Q: What does RPBE give for self-diffusion in pure bulk ruthenium (remark: the same calculation in r2SCAN missed its lab check)?
A: The Ru vacancy formation energy is 2.72 eV and the Ru self-interstitial formation energy is 8.12 eV.